First-principles data

- carbon-doped oxide (SiCOH) with two CH3 for every three Si (amorphous Si₂₇C₁₈O₄₅H₅₄ model), reaction Si-O + HF → Si-F + H-O of one molecule with one Si-O bond, min. found across such bonds: rev-vdW-DF2 on r²SCAN+rVV10 geometries (remark: the same calculation in r2SCAN+rVV10 missed its lab check on reaction energies; the glass is a bond-switching model) energy change on reaction, starting from the free gas and the gas-free glass (negative when favoured) -0.70 eV
- otherwise clean Ge(001)-2×1 with in-plane strain ε∥ = +1.5%, reaction BH2* → BH* + H* (decomposition of an adsorbed fragment; the group's H moves to a surface Ge atom that is three or more bonds from its site, and its B atom bonds to a surface Ge atom that is bonded to its site) at the two atoms of one dimer (Ge-BH2 and Ge-H), slab model with a 2.64 nm² lateral cell: transition-state theory on RPBE//r²SCAN+rVV10 (remark: r2SCAN+rVV10 missed its lab check on barriers; the surface rearranged as it relaxed) log10(k/s⁻¹) at 300 °C -1.2, log10(k/s⁻¹) at 400 °C 0.9, log10(k/s⁻¹) at 500 °C 2.5
- amorphous SiO2 on amorphous InGaZnO4, O atom (bonded to 3 Si at 1.76 to 1.81 Å; 4.7 Å from the defect's centre; 5.7 Å into the amorphous SiO2 from the interface) at an O vacancy (charge +2; 3.0 Å into the amorphous SiO2 from the interface) in a stack: PBEsol ΔSCF on HSE06 geometries (remark: atoms' shifts narrowly missed their lab check; one small model of the interface; includes a wider rearrangement of the stack; atoms move off their sites; includes this model's interface dipole) final-state contribution to the O 1s core-level shift relative to the mean line inside defect-free amorphous InGaZnO₄ 1.45 eV
- [Ta(C₄H₄O₅)(OH)₃(H₂O)]⁰(aq), distorted octahedral, singlet, ligand bound by 1 alcohol O and 1 carboxyl O, protonated at carboxyl O; ligand, in any protonation state: L-malate: ωB97M-V/SMD//B3LYP-D4 with no outer waters q_IAO(Ta) 1.99 e, intrinsic atomic orbital charge on the L-malate ligand -1.04 e, average IAO charge per hydroxide ligand -0.38 e, net charge on the water ligand from IAO population analysis 0.18 e, IAO charge on the most positive H 0.443 e